r2SCAN predicts that Ta₃Sn (P4/mmm) has a states at the Fermi level of 0.90 per eV per atom. r2SCAN predicts that Y₄AsP₂ (Cmcm) has a mean Bader basin volume (Y) of 17.9 Å³, a mean Bader basin volume (As) of 37.3 Å³ and a mean Bader basin volume (P) of 31.8 Å³. r2SCAN gives HfNbV₄ (F-43m) a theoretical band gap of 0.00 eV. r2SCAN predicts that Pt2AgZn2 (P4/mbm) has a mean Bader charge (Pt) of -0.71 e, a mean Bader charge (Ag) of 0.18 e and a mean Bader charge (Zn) of 0.62 e. r²SCAN+rVV10 predicts that CuAu₂GeTe₄ (I-4) has a reflectance (450 nm) of 35 %, a reflectance (550 nm) of 28 %, a reflectance (633 nm) of 26 % and a reflectance (650 nm) of 27 %. r²SCAN+U predicts that BaMo2O3(PO4)(P2O7) (Cc) has a hole mass (at 7° from a) of 1.3 m_e, a hole mass (along b) of 2.7 m_e and a hole mass (at 7° from the normal to the ab plane) of 6.7 m_e. r2SCAN gives Sc8C3O3N (R-3m) a theoretical band gap of 0.00 eV. HSE06 predicts that SrBiO3 (C2/c) has a theoretical band gap of 1.38 eV. r²SCAN+rVV10 gives Ba₅AcS₆ (C2/m) an interband ε2 (0.5 eV) of 0.62, an interband ε2 (0.75 eV) of 0.16, an interband ε2 (1 eV) of 0.07, an interband ε2 (1.25 eV) of 0.04, an interband ε2 (1.5 eV) of 0.02 and an interband ε2 (2 eV) of 0.01. r2SCAN predicts that Ti5Fe4Ir (P4/mmm) has a mean Bader charge (Ti) of 1.28 e, a mean Bader charge (Fe) of -1.20 e and a mean Bader charge (Ir) of -1.63 e. r2SCAN predicts that Nb₂Pd₉Bi (P4/mmm) has an interband ε2 (0.5 eV) of 66, an interband ε2 (0.75 eV) of 61, an interband ε2 (1 eV) of 41, an interband ε2 (1.25 eV) of 37, an interband ε2 (1.5 eV) of 42 and an interband ε2 (2 eV) of 36. r2SCAN gives HfPtAl₅ (P4/mmm) an electrons per atom (filled shells, Hf 5d) of 3.5, a band centre from the Fermi level (filled shells, Hf 5d) of -2.97 eV, an electrons per atom (filled shells, Pt 5d) of 9.0, a band centre from the Fermi level (filled shells, Pt 5d) of -5.34 eV, an electrons per atom (filled shells, Al 3p) of 2.1 and a band centre from the Fermi level (filled shells, Al 3p) of -4.31 eV. r2SCAN predicts that ScZrCu₄Al₂ (P4/mmm) has a bulk modulus of 130 GPa. r2SCAN predicts that TlPdTeO₆ (P-31c) has a formation energy of -0.80 eV per atom. r2SCAN gives Sr₂CuO₂I (R-3m) a field gradient Vzz (Sr) of 9.97 ×10²¹ V/m², a field gradient's asymmetry (Sr) of 0.00, a quadrupole coupling size (Sr) of 73.5 MHz, a highest NQR line (Sr) of 12.3 MHz, a field gradient Vzz (Cu) of -10.2 ×10²¹ V/m² and a field gradient's asymmetry (Cu) of 0.00. r2SCAN gives Tl₂CeO₂F₂ (I4/mmm) an energy above hull of 119 meV/atom, a cohesive energy of 4.78 eV/atom, a density of 7.45 g/cm³ and a formation energy with spin-orbit coupling of -2.499 eV/atom.